Calculated properties

ordered Rb0.5Li0.5HO in Pm / PBE0@PBE / calculated band gap 5.51 eV
ordered MgCu2S1.5Se1.5 in P3m1 / PET-MAD-S 1.6 (machine-learned potential) / average volume per atom 20.4 Å3/atom